Q: What does r²SCAN give for D019 Al3Y(0001) with one adsorbed H atom per cell (137 Å² surface cell)?
A: The mean Al–H bond distance across the interface between added atoms and substrate is 1.69 Å.